When an N atom (in C8H20N2Si; bonded to 2 C and Si) of reacted SiH2(NEt2)2 (split into C8H20N2Si (on O and Ru) and 2 × H (on Ru)) on Ru(0001) slab with an ordered (2×2) overlayer of O adatoms in threefold hcp positions (¼ monolayer) (adsorbate coverage of 0.57 per nm²) is calculated with r²SCAN+rVV10 (remark: other products may be lower), the distance from N to its nearest bonded C neighbour is 1.46 Å, the maximum N–C bond length is 1.47 Å, the d(N–Si) is 1.72 Å and the height z (z = 0 at the top heavy atom of the adsorbate-free surface) is 2.2 Å. When substitutional barium on the gallium site in gallium phosphide is calculated with r²SCAN, the minimum Ba–P interatomic distance in charge state +1 is 2.85 Å, the off-centre displacement of the Ba atom at charge +1 is 1.12 Å, the minimum Ba–P interatomic distance in charge state 0 is 2.82 Å, the off-centre displacement of the Ba atom at charge 0 is 0.98 Å, the minimum Ba–P interatomic distance in charge state -1 is 2.88 Å and the off-centre displacement of the Ba atom at charge -1 is 0.95 Å. When the reaction PH2* → PH* + H* (decomposition of an adsorbed fragment; the group's H moves to a surface Ge atom that is two bonds from its site, and its P atom bonds to a surface Ge atom that is two bonds from its site) at the two atoms of one dimer (Ge-PH2 and Ge-H) on otherwise clean Ge(001)-2×1 with in-plane strain ε∥ = −3.0% (surface cell area 2.41 nm²) is calculated with HSE06-D3(BJ)//r²SCAN+rVV10 (remark: not checked against measurements), the energy change of the reaction is 0.56 eV and the reaction energy to the product at the most stable site found is 0.01 eV. We ran PBEsol ΔSCF on r²SCAN+rVV10 geometries on a C atom (in CH3; bonded to 3 H, and to 3 Rh of the surface; one of 2 alike) of the adsorbed product of the step AlMe2* → AlMe* + Me* (earlier: AlMe3 monomer dissociates at its bond to Me) on bare Rh(111) surface (adsorbate coverage of 1.01 per nm²) (remark: its lab check passed, but had no case like this; the product may have lower forms) and found that its C 1s core-level binding energy relative to E_F (calibrated against one experimental peak) is 284.17 eV. We ran HSE06 on r²SCAN+rVV10 geometries on polar Pca2₁ Hf0.5Zr0.5O2 containing Gd on 12.5% of cation sites together with compensating O-site vacancies on 3.12% of O sites (epitaxially strained to the (111) plane of the polar phase at +2% biaxial strain, in its own lowest-energy orientation, single Hf14Zr14Gd4O62 SQS) (remark: not checked against measurements; the polar phase is strongly distorted; the best-oriented polar phase is strongly distorted) and found that its film energy relative to the polar orthorhombic phase (Pca2_1) film is 0.0 meV per formula unit. We ran LAK on r²SCAN geometries on a Zn atom (bonded to 4 O; 3.93 Å from the defect) at an O vacancy (charge 0; the missing O was bonded to 3 Ga; nearest metals Ga at 1.5 Å, Ga at 1.6 Å, Ga at 2.1 Å, Ga at 3.6 Å and Ga at 3.7 Å) in amorphous Ga-Zn-O with Ga:Zn = 5:1 (remark: such values missed their lab check; a learned potential made the glass) and found that its ⁶⁷Zn quadrupolar coupling constant C_Q is 44.4 MHz. When a surface Hf atom (bonded to 6 O, and to N of the adsorbate; 1.4 Å below the adsorbate-free surface's top heavy atom; one of 2 alike) beside intact adsorbed benzotriazole on bare monoclinic HfO2(-111) (coverage 0.76 per nm²) is calculated with r²SCAN ΔSCF on r²SCAN+rVV10 geometries (remark: its lab check passed, but had no case like this; its calibration, in a metal, may not carry over; at best metastable, as a reacted form is lower; less sure for a transition metal in a compound), the Hf 4f7/2 core ionization energy (relative to the vacuum level of the surface with no adsorbate, calibrated using one experimental peak) is 21.69 eV. When C on O's site next to F on O's site in alpha-Al2O3 (R-3c) (in its lowest form at each charge) is calculated with HSE (remark: the pair may not be bound; the spin is unsure; the supercell may bias an open shell's anisotropy; its two charges lie on unlike sites or axes; not checked against measurements), the ε(+2/+1) − E_VBM at ΔV/V = -1.5% (hydrostatic) is 2.560 eV, the ε(+2/+1) − E_VBM at ΔV/V = +1.5% (hydrostatic) is 2.614 eV, the Fermi level above E_V at which the stable charge state changes between +2 and +1, with -2% biaxial strain in the (001) plane is 2.317 eV, the Fermi level above E_V at which the stable charge state changes between +2 and +1, with +2% biaxial strain in the (001) plane is 2.621 eV, the CTL (+2/+1) from the valence band edge at -1% strain, [100] uniaxial loading, most favourable orientation is 2.557 eV and the CTL (+2/+1) from the valence band edge at +1% strain, [100] uniaxial loading, most favourable orientation is 2.596 eV. We ran r²SCAN+rVV10 on the anatase polymorph of TiO2 with 1 Dy and 1 Ta incorporated substitutionally at Ti sites for every 16 formula units (space group P1, fully optimized lattice, most stable atomic arrangement found) (remark: not checked against measurements; 4f levels left out) and found that its theoretical band gap is 2.55 eV. We ran LAK on r²SCAN geometries on heavily Tl-doped 4H-SiC (P6_3mc) with 6.25% substitution on the Si sublattice (3.0×10²¹ cm⁻³) (periodically repeated neutral dopants, h site coordinated by 4 C, r2SCAN lattice constants of the pristine host, site symmetry 3m, no SOC) (remark: not checked against measurements; another form is close in energy, and other methods may prefer it; its carriers are neither clearly free nor bound; the conduction band edge is ill-defined) and found that its shift upon doping of the lowest component of the split minority-spin CBM is -0.095 eV, its weight of the conduction band minimum (CBM) state in its lowest split level, minority spin is 21 %, its ΔE on doping, 2nd-lowest split CBM level (minority spin) is 0.142 eV, its minority-spin spectral weight of the second-lowest CBM sublevel is 25 %, its third-lowest conduction band edge sublevel shift on doping (minority spin) is 0.548 eV and its minority-spin spectral weight of the third-lowest split conduction-band-edge level is 32 %. When a free-standing [001] nanowire (d = 0.43 nm) of titanium trialuminide (I4/mmm) (Al3Ti-type (D022), 8 atoms per axial period, composition Al6Ti2) is calculated with r²SCAN (remark: partly reconstructed from the ideal cut; magnetic here, unlike the bulk, perhaps spuriously; another spin state competes), the largest atomic moment, m_max is 1.63 μ_B, the minimum local magnetic moment (negative if antiparallel to the largest) is -0.06 μ_B and the net magnetic moment per 8-atom cell (sum of atomic moments) is 3.14 μ_B. When one NO molecule in porous OSG (SiCOH) with CH3/Si = 2/3 (Si27C18O45H54 cell) (most favorable site in one cell, center to nearest glass atom 2.43 Å before insertion, shortest contact after insertion 2.72 Å for O–H, no thermal motion) is calculated with r²SCAN+rVV10 (remark: the glass is a bond-switching model; the search can miss sites where the gas takes an electron or reacts), the overall charge on the molecule by Bader partitioning is -0.01 e, the fraction of the free-molecule spin retained on the molecule is 0.97, the molecular bond length is 1.164 Å, the max. atomic displ. (host atoms) is 0.34 Å and the glass strain energy is 0.02 eV.